Relaxed structures from a DFT study of an O vacancy near the interface of amorphous SiO2 on monolayer MoS2

They can include metastable forms and reference structures, such as a clean host or a free molecule. Learned potentials proposed many of the starting structures, and made any amorphous part.

A periodic cell (H8Mo16O85S32Si41, charge +1, net moment 1 μB), relaxed in r2SCAN+rVV10:
182
Lattice="12.6898 0 0 0 10.9897 0 0 0 22.2049" pbc="T T T"
S 0.556 0.087 1.416
S 3.733 0.094 1.407
S 6.911 0.095 1.418
S 10.08 0.09 1.424
S 2.147 2.843 1.412
S 5.327 2.839 1.415
S 8.503 2.839 1.428
S 11.665 2.843 1.424
S 0.559 5.587 1.426
S 3.732 5.58 1.409
S 6.914 5.58 1.437
S 10.099 5.577 1.449
S 2.143 8.335 1.425
S 5.325 8.334 1.412
S 8.503 8.337 1.429
S 11.661 8.329 1.429
Mo 0.566 1.924 2.971
Mo 3.736 1.926 2.964
Mo 6.911 1.924 2.978
Mo 10.084 1.92 2.985
Mo 2.15 4.67 2.975
Mo 5.319 4.667 2.974
Mo 8.505 4.664 2.991
Mo 11.673 4.669 2.993
Mo 0.564 7.418 2.983
Mo 3.732 7.415 2.962
Mo 6.915 7.419 2.977
Mo 10.081 7.414 2.992
Mo 2.15 10.169 2.973
Mo 5.319 10.172 2.967
Mo 8.492 10.165 2.979
Mo 11.665 10.163 2.982
S 0.566 0.094 4.533
S 3.732 0.103 4.52
S 6.9 0.091 4.534
S 10.072 0.083 4.532
S 2.153 2.836 4.528
S 5.318 2.837 4.53
S 8.497 2.831 4.545
S 11.678 2.837 4.53
S 0.571 5.587 4.545
S 3.736 5.588 4.527
S 6.906 5.584 4.535
S 2.156 8.338 4.532
S 5.318 8.33 4.51
S 8.489 8.334 4.543
S 11.669 8.334 4.545
S 10.084 5.581 4.554
H 4.838 9.086 6.691
O 11.127 1.331 7.129
H 11.95 6.627 7.253
O 4.69 9.846 7.265
H 10.877 0.46 7.457
O 11.086 3.902 7.724
H 10.314 8.315 7.731
O 11.182 6.582 7.833
O 9.76 9.113 7.769
O 0.697 2.594 7.928
Si 11.754 2.473 8.076
O 7.245 9.788 8.058
Si 5.71 10.091 8.487
Si 10.987 5.203 8.69
O 3.173 1.992 8.812
Si 8.49 9.031 8.769
O 5.466 0.626 8.975
Si 1.631 2.205 9.204
O 8.151 7.508 9.18
O 9.509 5.27 9.328
O 5.476 3.198 9.392
O 6.806 5.332 9.523
Si 4.613 1.854 9.557
O 11.48 2.141 9.664
O 5.429 9.091 9.732
O 1.008 0.807 9.811
O 12.149 5.051 9.806
Si 8.198 6.061 9.861
O 8.784 9.791 10.166
Si 5.639 4.528 10.286
O 4.253 5.338 10.315
O 1.453 3.356 10.357
Si 12.229 0.968 10.502
O 11.268 10.654 10.472
O 1.779 5.963 10.569
Si 0.729 4.752 10.75
O 3.569 7.76 10.999
Si 4.559 8.999 11.072
Si 9.765 10.63 11.089
O 9.194 1.163 11.211
O 4.361 1.765 11.163
Si 3.238 6.215 11.197
O 3.606 10.292 11.251
O 8.271 6.014 11.489
O 5.954 4.288 11.862
O 12.513 1.355 12.054
O 10.728 5.91 12.087
Si 3.817 0.623 12.161
O 9.299 3.588 12.236
O 0.323 4.823 12.342
O 5.589 8.882 12.336
Si 9.308 5.209 12.419
O 7.103 2.111 12.542
Si 8.722 2.09 12.451
O 0.87 9.972 12.634
O 9.78 9.997 12.596
O 2.42 1.103 12.812
O 3.279 5.898 12.807
O 0.034 7.463 12.898
Si 0.9 0.579 12.979
Si 12.072 5.984 12.979
Si 6.142 3.291 13.1
O 4.931 0.235 13.272
Si 0.845 8.669 13.592
Si 5.841 9.925 13.551
O 7.403 10.284 13.733
O 9.203 1.269 13.798
O 4.763 2.768 13.787
Si 8.969 10.647 13.841
O 2.368 8.165 13.872
O 9.054 5.465 13.993
Si 2.964 6.686 14.189
O 6.92 4.03 14.328
O 0.433 0.781 14.513
O 11.615 5.775 14.534
O 5.342 9.299 14.943
O 0.172 9.179 15.004
Si 10.114 5.849 15.129
O 1.821 5.933 15.084
O 4.346 6.845 15.057
O 9.558 9.997 15.219
Si 4.173 2.813 15.301
O 2.781 3.592 15.253
O 9.593 7.348 15.55
Si 0.475 10.638 15.669
Si 6.794 3.812 15.923
Si 4.993 8.065 15.896
O 3.907 1.359 15.967
Si 1.956 4.678 16.106
O 5.224 3.622 16.248
Si 9.678 8.768 16.212
O 1.942 10.623 16.331
O 7.561 2.433 16.351
O 10.048 4.894 16.422
O 0.612 3.918 16.66
O 6.416 7.729 16.679
O 12.096 0.067 16.782
O 7.465 5.011 16.794
Si 2.866 0.749 17.048
O 3.962 8.553 17.045
O 9.899 1.446 17.083
O 10.862 8.778 17.326
O 2.767 5.167 17.428
O 8.538 9.14 17.534
Si 8.508 2.072 17.613
Si 8.901 4.878 17.568
O 1.956 1.901 17.719
Si 11.227 0.918 17.813
Si 0.769 2.976 18.001
Si 6.971 8.528 17.966
O 3.678 10.964 18.216
O 12.111 2.143 18.396
O 8.882 3.473 18.368
Si 4.262 9.47 18.354
O 5.907 9.652 18.409
O 9.239 6.113 18.541
O 7.853 0.969 18.596
Si 10.075 9.357 18.618
H 6.905 0.947 18.752
O 10.637 10.818 18.945
Si 2.461 5.066 19.024
O 1.232 3.981 19.192
O 7.279 7.635 19.263
O 2.03 6.531 19.565
O 3.694 8.695 19.641
O 3.814 4.544 19.739
Si 8.718 7.051 19.743
O 9.733 8.365 19.812
Si 2.462 7.881 20.371
O 1.106 8.801 20.356
H 3.834 4.472 20.698
H 1.063 9.521 20.994
O 8.67 6.259 21.112
H 7.887 6.191 21.675

A periodic cell (H8Mo16O85S32Si41, charge +2), relaxed in r2SCAN+rVV10:
182
Lattice="12.6898 0 0 0 10.9897 0 0 0 22.2049" pbc="T T T"
S 2.384 8.045 0.705
S 2.374 2.562 0.816
S 0.757 5.257 0.816
S 3.988 5.259 0.817
S 5.603 8.047 0.815
S 11.823 8.042 0.825
S 0.746 10.832 0.798
S 3.999 10.831 0.792
S 5.571 2.558 0.854
S 8.718 2.559 0.887
S 11.862 2.562 0.856
S 7.127 5.277 0.902
S 10.311 5.273 0.916
S 8.709 8.07 0.907
S 7.153 10.804 0.862
S 10.276 10.805 0.866
Mo 0.766 7.123 2.313
Mo 3.983 7.121 2.315
Mo 2.376 9.906 2.294
Mo 0.785 1.649 2.376
Mo 3.961 1.643 2.377
Mo 7.13 1.635 2.431
Mo 10.306 1.637 2.435
Mo 2.374 4.392 2.372
Mo 5.54 4.376 2.425
Mo 11.899 4.375 2.431
Mo 7.13 7.127 2.427
Mo 10.297 7.128 2.431
Mo 5.543 9.879 2.379
Mo 8.714 9.886 2.447
Mo 11.887 9.877 2.382
Mo 8.716 4.377 2.459
S 2.373 8.06 3.821
S 2.372 2.562 3.933
S 0.808 5.337 3.932
S 3.941 5.333 3.931
S 5.506 8.045 3.933
S 11.925 8.042 3.933
S 0.816 10.787 3.903
S 3.928 10.785 3.907
S 5.522 2.541 3.974
S 8.717 2.538 4.005
S 11.915 2.543 3.977
S 7.113 5.299 4.001
S 10.318 5.299 4.006
S 8.712 8.044 4.001
S 7.101 10.786 3.982
S 10.329 10.785 3.983
O 11.272 1.539 7.112
H 10.498 0.991 7.267
H 4.484 8.648 7.496
O 9.474 9.077 7.727
H 11.95 7.003 7.842
H 10.063 8.304 7.758
O 4.413 9.563 7.775
O 10.986 4.084 7.886
O 11.039 6.763 8.038
O 0.648 2.826 8.113
Si 11.708 2.666 8.183
O 7.038 9.845 8.187
Si 5.555 10.138 8.768
Si 10.841 5.366 8.87
Si 8.321 9.109 8.852
O 5.243 0.718 8.953
O 3.098 2.231 9.075
Si 1.542 2.409 9.411
O 7.952 7.623 9.378
O 9.343 5.394 9.472
O 11.346 2.253 9.734
Si 4.528 1.898 9.77
O 5.516 3.165 9.759
O 6.627 5.433 9.774
O 0.907 1 9.984
O 12.03 5.25 9.965
Si 8.034 6.174 10.045
O 5.549 9.453 10.24
O 8.745 9.953 10.162
Si 12.106 1.137 10.643
O 1.317 3.548 10.562
Si 5.557 4.543 10.59
O 4.073 5.165 10.589
O 1.704 6.161 10.661
O 11.17 10.808 10.691
Si 0.629 4.971 10.889
O 3.785 7.702 10.993
Si 9.626 10.76 11.204
O 9.062 1.298 11.339
Si 3.171 6.269 11.326
O 4.306 1.61 11.353
Si 4.54 9.035 11.412
O 3.41 10.174 11.65
O 8.135 6.143 11.667
O 12.389 1.579 12.192
O 5.899 4.41 12.185
O 10.588 5.984 12.223
Si 3.672 0.587 12.417
O 9.113 3.704 12.445
O 0.259 5.084 12.481
Si 8.58 2.181 12.605
Si 9.158 5.329 12.596
O 6.954 2.154 12.709
O 9.504 10.083 12.689
O 5.41 8.855 12.784
O 0.644 10.174 12.807
O 2.293 1.216 12.978
O 3.11 6.075 12.952
Si 0.745 0.78 13.131
Si 11.925 6.167 13.105
O 12.454 7.698 13.057
Si 6.078 3.341 13.372
O 4.735 0.254 13.607
Si 0.612 8.873 13.757
O 9.064 1.35 13.941
Si 5.669 9.964 13.942
O 2.122 8.313 14.012
Si 8.804 10.729 14.005
O 4.679 2.897 14.08
O 7.227 10.37 14.062
O 8.912 5.668 14.158
Si 2.717 6.835 14.317
O 6.955 3.915 14.632
O 0.312 1.009 14.678
O 11.513 5.9 14.654
O 1.578 6.032 15.18
O 0.008 9.409 15.199
Si 10.027 6.007 15.26
O 4.029 6.975 15.278
O 9.502 10.11 15.339
O 5.217 9.357 15.376
Si 4.13 2.947 15.604
O 2.82 3.855 15.659
O 9.608 7.485 15.788
Si 0.32 10.875 15.835
O 3.785 1.488 16.219
Si 6.827 3.789 16.231
Si 4.679 8.097 16.224
Si 1.821 4.92 16.324
Si 9.38 8.928 16.404
O 10.008 4.942 16.482
O 5.255 3.62 16.583
O 1.761 10.822 16.566
O 7.643 2.49 16.81
O 11.945 0.368 16.947
O 0.551 4.067 16.914
O 7.45 5.066 17.029
O 5.948 7.531 17.098
Si 2.747 0.879 17.294
O 8.035 9.135 17.302
O 3.637 8.638 17.366
O 10.591 9.089 17.533
O 2.474 5.651 17.637
Si 8.942 5.032 17.679
O 9.735 1.337 17.94
O 1.913 2.063 18.011
Si 6.757 8.514 18.097
Si 11.287 1.069 18.211
Si 8.447 2.288 18.205
Si 0.758 3.166 18.263
O 3.52 0.072 18.473
O 9.315 6.401 18.456
Si 4.075 9.56 18.628
O 12.095 2.367 18.706
O 9.015 3.754 18.681
O 5.71 9.635 18.654
H 4.465 4.394 19.084
Si 10.598 9.452 19.051
H 6.837 1.05 19.188
Si 2.437 5.299 19.224
O 7.541 1.673 19.387
O 1.264 4.175 19.436
O 7.343 7.812 19.441
O 11.239 10.845 19.42
O 3.893 4.821 19.729
Si 8.79 7.192 19.75
O 9.854 8.474 20.028
O 3.494 8.887 20.013
O 2.049 6.612 20.119
O 0.821 8.91 20.36
Si 2.216 8.115 20.613
H 9.013 5.267 20.805
H 0.721 9.757 20.827
O 8.774 6.184 20.983

A periodic cell (H8Mo16O85S32Si41), relaxed in r2SCAN+rVV10:
182
Lattice="12.6898 0 0 0 10.9897 0 0 0 22.2049" pbc="T T T"
S 2.653 7.99 0.749
S 2.648 2.512 0.884
S 5.839 2.507 0.927
S 12.138 2.509 0.911
S 1.04 5.21 0.876
S 4.266 5.22 0.9
S 10.558 5.242 0.948
S 5.867 7.985 0.901
S 12.092 7.992 0.894
S 7.423 10.748 0.936
S 1.022 10.779 0.869
S 4.273 10.767 0.863
S 10.547 10.752 0.93
S 8.989 2.507 0.951
S 7.396 5.231 0.981
S 8.978 8.025 0.981
Mo 1.059 1.601 2.445
Mo 4.228 1.59 2.448
Mo 2.651 4.34 2.443
Mo 1.048 7.084 2.377
Mo 4.244 7.072 2.43
Mo 2.643 9.831 2.362
Mo 12.157 9.827 2.449
Mo 7.403 1.582 2.501
Mo 10.581 1.586 2.496
Mo 5.815 4.321 2.507
Mo 8.991 4.327 2.521
Mo 12.158 4.333 2.474
Mo 7.408 7.078 2.512
Mo 10.566 7.077 2.498
Mo 5.817 9.821 2.457
Mo 8.989 9.836 2.521
S 2.632 8.01 3.921
S 2.642 2.51 4.002
S 5.793 2.481 4.046
S 12.187 2.506 4.03
S 1.071 5.284 3.985
S 4.213 5.272 4.017
S 5.785 7.993 4.023
S 12.2 7.992 3.999
S 1.088 10.733 3.969
S 4.195 10.727 3.973
S 10.605 10.74 4.05
S 8.995 2.488 4.067
S 7.395 5.242 4.075
S 10.593 5.247 4.061
S 8.994 7.996 4.077
S 7.375 10.737 4.054
H 4.582 9.109 6.898
O 11.217 1.527 7.087
H 10.397 1.034 7.165
O 4.39 9.842 7.488
H 11.773 6.863 7.576
H 10.002 8.362 7.796
O 9.431 9.149 7.785
O 10.874 4.072 7.858
O 10.921 6.742 8.004
O 0.561 2.837 8.096
O 6.965 9.883 8.147
Si 11.621 2.665 8.154
Si 5.457 10.189 8.653
Si 10.726 5.351 8.848
Si 8.227 9.15 8.857
O 5.204 0.743 9.058
O 3 2.203 9.083
O 7.876 7.649 9.35
Si 1.44 2.393 9.398
O 9.232 5.404 9.455
O 11.252 2.255 9.702
O 5.38 3.247 9.724
Si 4.441 1.946 9.795
O 6.522 5.481 9.774
O 0.793 0.976 9.931
O 11.904 5.209 9.949
Si 7.937 6.207 10.036
O 5.288 9.289 9.988
O 8.572 9.992 10.189
Si 11.995 1.116 10.6
O 1.201 3.521 10.557
Si 5.442 4.604 10.594
O 3.978 5.27 10.592
O 11.035 10.804 10.619
O 1.562 6.128 10.656
Si 0.493 4.937 10.89
O 3.501 7.779 11.085
Si 9.51 10.795 11.193
O 8.973 1.344 11.312
Si 4.392 9.074 11.299
O 4.233 1.736 11.39
Si 3.006 6.293 11.358
O 3.359 10.302 11.508
O 8.039 6.187 11.654
O 12.282 1.537 12.147
O 5.776 4.436 12.184
O 10.485 6.025 12.206
Si 3.588 0.65 12.391
O 9.006 3.747 12.413
O 0.117 5.051 12.475
Si 8.479 2.221 12.585
Si 9.056 5.371 12.597
O 5.365 8.947 12.6
O 6.852 2.19 12.663
O 9.437 10.133 12.675
O 0.589 10.151 12.772
O 2.185 1.242 12.914
O 2.94 6.046 12.971
O 12.393 7.683 13.048
Si 0.652 0.76 13.097
Si 11.816 6.17 13.109
Si 5.965 3.352 13.365
O 4.613 0.247 13.581
Si 0.521 8.877 13.766
Si 5.597 9.972 13.845
O 8.966 1.395 13.911
O 2.026 8.309 14.043
O 7.134 10.431 13.957
Si 8.72 10.767 13.999
O 4.57 2.884 14.064
O 8.804 5.704 14.148
Si 2.599 6.821 14.352
O 0.232 1.01 14.629
O 6.847 3.911 14.618
O 11.393 5.902 14.644
O 1.473 6.038 15.237
O 5.174 9.275 15.233
O 12.573 9.443 15.165
Si 9.909 6.066 15.27
O 3.945 6.942 15.255
O 9.393 10.153 15.314
Si 4.021 2.922 15.6
O 2.745 3.88 15.65
O 9.526 7.557 15.729
Si 0.142 10.915 15.832
O 3.61 1.467 16.177
Si 6.746 3.762 16.228
Si 4.617 8.087 16.171
Si 1.735 4.908 16.369
Si 9.339 8.992 16.441
O 9.868 4.986 16.47
O 5.177 3.534 16.571
O 1.563 10.855 16.608
O 11.731 0.503 16.826
O 7.614 2.497 16.782
O 0.457 4.056 16.92
O 7.317 5.066 17.007
O 5.841 7.528 17.084
O 7.903 9.137 17.194
Si 2.594 0.889 17.303
O 3.558 8.708 17.25
O 10.514 9.187 17.494
Si 8.807 5.081 17.68
O 2.413 5.603 17.684
O 1.838 2.108 18.041
O 9.604 1.323 18.062
Si 6.691 8.527 18.057
Si 8.36 2.315 18.229
Si 11.165 0.968 18.265
Si 0.611 3.151 18.284
O 9.16 6.453 18.421
O 3.398 0.072 18.453
Si 4.014 9.576 18.549
O 5.639 9.687 18.548
O 11.976 2.331 18.691
O 8.889 3.803 18.679
Si 11.1 9.115 19.045
H 6.944 0.944 19.31
H 4.243 4.079 19.254
Si 2.33 5.251 19.276
O 7.325 1.825 19.372
O 7.236 7.836 19.411
O 11.316 10.772 19.36
O 1.101 4.185 19.453
Si 8.761 7.343 19.719
O 3.744 4.681 19.813
O 9.738 8.607 19.914
O 3.519 8.832 19.922
O 2.058 6.589 20.168
O 0.882 8.89 20.516
Si 2.277 8.099 20.641
H 8.731 5.39 20.751
H 0.817 9.81 20.811
O 8.811 6.324 20.974

A periodic cell (H8Mo16O85S32Si41), relaxed in r2SCAN+rVV10:
182
Lattice="12.6898 0 0 0 10.9897 0 0 0 22.2049" pbc="T T T"
S 0.749 0.007 1.473
S 3.927 0.011 1.467
S 7.102 0.01 1.475
S 10.273 0.004 1.476
S 2.341 2.761 1.468
S 5.521 2.756 1.472
S 8.693 2.752 1.477
S 11.859 2.757 1.471
S 0.756 5.508 1.474
S 3.929 5.498 1.472
S 7.106 5.497 1.479
S 10.281 5.502 1.485
S 11.847 8.247 1.486
S 2.344 8.251 1.487
S 5.519 8.251 1.472
S 8.694 8.26 1.483
Mo 0.759 1.841 3.026
Mo 3.929 1.843 3.022
Mo 7.104 1.84 3.033
Mo 10.277 1.837 3.034
Mo 2.344 4.588 3.031
Mo 5.515 4.585 3.03
Mo 8.695 4.581 3.035
Mo 11.864 4.59 3.031
Mo 0.752 7.335 3.035
Mo 3.932 7.329 3.026
Mo 7.111 7.334 3.027
Mo 10.27 7.333 3.042
Mo 2.342 10.09 3.029
Mo 5.512 10.088 3.027
Mo 8.684 10.081 3.036
Mo 11.858 10.081 3.037
S 0.757 0.014 4.59
S 3.925 0.02 4.579
S 7.094 0.01 4.592
S 10.265 0.002 4.583
S 2.345 2.754 4.584
S 5.513 2.754 4.587
S 8.692 2.75 4.595
S 11.868 2.764 4.572
S 0.757 5.504 4.593
S 3.93 5.501 4.587
S 7.104 5.501 4.586
S 10.275 5.496 4.594
S 5.521 8.244 4.568
S 8.682 8.249 4.597
S 11.858 8.25 4.599
S 2.346 8.255 4.585
H 4.978 8.826 6.798
O 11.234 1.319 7.111
H 11.859 6.64 7.23
O 4.728 9.589 7.329
H 10.841 0.518 7.475
O 11.032 3.917 7.688
O 11.087 6.597 7.805
H 10.324 8.345 7.768
O 9.793 9.157 7.827
O 0.697 2.704 7.947
Si 11.756 2.517 8.056
O 7.293 9.862 8.069
Si 5.74 10.089 8.481
Si 10.886 5.214 8.658
O 5.369 0.646 8.757
Si 8.506 9.071 8.805
O 3.161 2.111 8.9
O 8.109 7.542 9.146
Si 1.606 2.301 9.242
O 9.389 5.263 9.257
O 5.558 3.138 9.449
Si 4.63 1.83 9.546
O 6.676 5.41 9.508
O 11.432 2.178 9.627
O 0.979 0.881 9.793
O 12.035 5.08 9.787
Si 8.106 6.089 9.822
O 5.571 9.251 9.853
O 8.799 9.785 10.225
Si 5.591 4.51 10.296
O 4.114 5.148 10.26
O 1.364 3.433 10.399
O 1.688 6.032 10.44
Si 12.194 1.028 10.484
O 11.262 10.695 10.488
Si 0.629 4.843 10.731
O 3.694 7.663 10.721
Si 3.174 6.191 11.045
O 4.486 1.569 11.139
Si 4.573 8.943 11.067
Si 9.769 10.662 11.139
O 9.21 1.205 11.208
O 3.536 10.165 11.291
O 8.181 6.036 11.441
O 5.913 4.345 11.885
O 12.492 1.467 12.018
O 10.625 5.973 12.027
Si 3.814 0.516 12.159
O 9.23 3.644 12.256
O 0.24 4.981 12.318
O 7.056 2.126 12.42
Si 8.68 2.126 12.433
Si 9.217 5.272 12.409
O 5.491 8.737 12.394
O 0.818 10.077 12.533
O 2.427 1.153 12.683
O 3.166 5.948 12.656
O 9.799 10.072 12.656
O 12.603 7.606 12.765
Si 0.902 0.673 12.901
Si 11.952 6.134 12.934
Si 6.125 3.277 13.073
O 4.821 0.074 13.355
Si 0.759 8.773 13.483
Si 5.823 9.804 13.578
O 7.349 10.307 13.561
O 4.735 2.74 13.721
O 2.276 8.221 13.721
O 9.101 1.321 13.798
Si 8.892 10.687 13.872
O 8.934 5.615 13.953
Si 2.835 6.725 14.036
O 6.945 3.888 14.344
O 0.503 0.891 14.442
O 11.47 6.023 14.483
O 1.652 5.992 14.898
O 4.204 6.8 14.914
O 0.108 9.287 14.894
O 5.562 9.09 14.994
Si 9.966 6.063 15.109
Si 4.129 2.821 15.227
O 2.885 3.819 15.187
O 9.352 10.092 15.285
O 9.377 7.485 15.601
Si 0.3 10.75 15.581
O 3.614 1.385 15.758
Si 6.83 3.668 15.948
Si 4.85 7.934 15.869
Si 1.875 4.788 15.967
O 5.256 3.408 16.242
O 9.99 5.009 16.334
O 7.668 2.356 16.437
O 0.576 3.92 16.447
Si 9.283 8.899 16.375
O 11.761 0.239 16.473
O 1.64 10.723 16.481
O 3.652 8.621 16.718
O 7.424 4.919 16.8
O 5.959 7.376 16.929
Si 2.714 0.834 16.984
O 7.883 9.105 17.21
O 2.532 5.383 17.333
O 10.608 8.922 17.304
Si 8.897 4.936 17.527
O 9.644 1.118 17.669
O 1.948 2.051 17.719
Si 0.667 3.05 17.841
Si 11.212 0.839 17.864
Si 8.413 2.128 17.873
O 3.667 0.032 18.008
Si 6.651 8.375 18.032
Si 3.756 9.402 18.138
O 12.027 2.208 18.182
O 9.013 3.561 18.368
O 9.18 6.204 18.461
O 5.335 9.192 18.619
H 6.738 0.931 18.794
Si 1.884 5.461 18.833
Si 11.289 9.082 18.785
O 0.934 6.759 18.928
O 7.381 1.613 19.005
O 0.988 4.109 19.027
O 2.442 8.922 18.984
O 11.382 10.709 19.035
O 7.409 7.808 19.349
Si 0.914 8.335 19.333
Si 8.924 7.257 19.668
O 10.149 8.337 19.727
O 3.023 5.621 19.97
H 3.602 4.881 20.165
O 0.717 8.591 20.924
O 8.915 6.539 21.11
H 8.125 6.061 21.38
H 1.477 8.506 21.516

A periodic cell (H8Mo16O85S32Si41, charge +1, net moment 1 μB), relaxed in r2SCAN+rVV10:
182
Lattice="12.6898 0 0 0 10.9897 0 0 0 22.2049" pbc="T T T"
S 0.792 0.049 1.516
S 10.308 0.045 1.512
S 3.962 0.055 1.516
S 7.131 0.053 1.517
S 2.379 2.804 1.513
S 5.552 2.799 1.518
S 8.724 2.793 1.517
S 11.897 2.798 1.51
S 3.966 5.544 1.517
S 7.135 5.536 1.52
S 10.313 5.542 1.52
S 0.796 5.55 1.514
S 2.383 8.296 1.531
S 5.55 8.296 1.511
S 8.726 8.298 1.516
S 11.888 8.288 1.522
Mo 0.794 1.884 3.065
Mo 3.964 1.886 3.067
Mo 7.138 1.882 3.073
Mo 10.312 1.877 3.067
Mo 2.379 4.632 3.071
Mo 5.549 4.627 3.073
Mo 8.728 4.623 3.07
Mo 11.898 4.633 3.064
Mo 0.788 7.378 3.071
Mo 3.97 7.375 3.069
Mo 7.141 7.377 3.058
Mo 10.304 7.373 3.071
Mo 2.379 10.133 3.074
Mo 5.546 10.127 3.071
Mo 8.717 10.121 3.067
Mo 11.894 10.122 3.068
S 7.132 0.05 4.625
S 10.3 0.041 4.606
S 0.789 0.056 4.624
S 3.964 0.061 4.623
S 2.379 2.799 4.623
S 5.55 2.797 4.626
S 8.73 2.792 4.625
S 11.9 2.806 4.6
S 0.791 5.546 4.625
S 3.965 5.545 4.627
S 7.14 5.546 4.619
S 10.309 5.54 4.622
S 2.381 8.296 4.623
S 5.561 8.288 4.61
S 8.716 8.289 4.621
S 11.891 8.291 4.626
O 11.222 1.359 7.086
H 4.618 8.548 7.256
O 4.641 9.502 7.368
H 10.819 0.575 7.475
O 11.028 3.952 7.675
H 12.071 6.859 7.74
H 10.264 8.297 7.736
O 9.714 9.101 7.739
O 0.689 2.727 7.931
O 11.143 6.637 7.866
Si 11.749 2.551 8.05
O 7.233 9.824 8.014
Si 5.694 10.066 8.472
O 5.331 0.636 8.654
Si 10.884 5.23 8.676
Si 8.454 9.05 8.76
O 3.145 2.109 8.865
O 8.059 7.529 9.139
Si 1.595 2.301 9.228
O 9.368 5.272 9.215
O 5.557 3.101 9.429
Si 4.614 1.802 9.503
O 6.66 5.381 9.494
O 11.418 2.187 9.608
O 0.955 0.878 9.752
O 12.034 5.066 9.795
Si 8.082 6.074 9.814
O 5.572 9.278 9.872
O 8.781 9.798 10.15
O 4.095 5.093 10.237
Si 5.58 4.471 10.283
O 1.358 3.418 10.396
O 1.686 6.017 10.426
O 11.239 10.694 10.437
Si 12.176 1.022 10.458
Si 0.63 4.828 10.741
O 3.734 7.615 10.652
Si 3.181 6.162 11.021
O 4.478 1.492 11.083
Si 4.563 8.91 11.066
Si 9.745 10.654 11.092
O 9.188 1.195 11.174
O 3.496 10.103 11.293
O 8.177 6.012 11.428
O 5.902 4.317 11.869
O 12.477 1.45 11.991
O 10.62 5.939 12.022
Si 3.792 0.472 12.131
O 9.214 3.621 12.24
O 0.243 4.967 12.322
O 7.041 2.102 12.413
Si 8.665 2.102 12.415
Si 9.207 5.246 12.404
O 5.47 8.697 12.396
O 0.791 10.059 12.508
O 2.412 1.132 12.64
O 3.176 5.943 12.632
O 9.769 10.042 12.599
O 12.583 7.588 12.755
Si 0.887 0.653 12.876
Si 11.942 6.114 12.936
Si 6.114 3.255 13.066
O 4.806 0.049 13.325
Si 0.745 8.757 13.463
O 7.334 10.279 13.539
Si 5.808 9.78 13.566
O 4.72 2.722 13.704
O 2.266 8.208 13.689
O 9.098 1.286 13.767
Si 8.881 10.652 13.835
O 8.925 5.586 13.948
Si 2.827 6.715 14.012
O 6.931 3.874 14.333
O 0.5 0.875 14.419
O 11.459 6.001 14.484
O 1.637 5.977 14.859
O 4.187 6.789 14.901
O 0.103 9.271 14.878
O 5.545 9.082 14.989
Si 9.954 6.034 15.108
Si 4.114 2.807 15.212
O 2.877 3.813 15.176
O 9.356 10.052 15.241
O 9.36 7.452 15.604
Si 0.291 10.737 15.56
O 3.596 1.371 15.739
Si 6.816 3.651 15.937
Si 1.853 4.782 15.937
Si 4.834 7.921 15.857
O 5.242 3.389 16.231
O 9.978 4.984 16.338
O 11.746 0.224 16.446
O 7.656 2.337 16.419
O 0.559 3.906 16.419
Si 9.275 8.879 16.351
O 1.623 10.712 16.472
O 3.636 8.606 16.711
O 7.411 4.897 16.799
O 5.946 7.365 16.918
Si 2.698 0.825 16.968
O 7.875 9.098 17.186
O 2.491 5.403 17.303
O 10.597 8.904 17.289
Si 8.882 4.906 17.527
O 9.63 1.092 17.654
O 1.936 2.045 17.703
Si 11.201 0.825 17.837
Si 0.651 3.04 17.814
Si 8.395 2.097 17.854
O 3.653 0.024 17.995
Si 6.644 8.371 18.009
Si 3.748 9.395 18.123
O 12.012 2.196 18.158
O 8.99 3.528 18.367
O 9.168 6.159 18.486
O 5.329 9.188 18.604
H 6.685 0.926 18.729
Si 1.876 5.447 18.816
Si 11.282 9.071 18.764
O 7.357 1.566 18.977
O 0.965 4.103 19
O 0.934 6.74 19.004
O 2.439 8.913 18.982
O 11.381 10.697 19.013
O 7.407 7.803 19.326
Si 0.912 8.331 19.336
Si 8.918 7.251 19.653
O 10.147 8.327 19.718
H 3.789 4.93 19.844
O 3.061 5.551 19.917
O 0.735 8.635 20.933
O 8.892 6.571 21.126
H 8.162 5.97 21.298
H 1.547 8.646 21.454
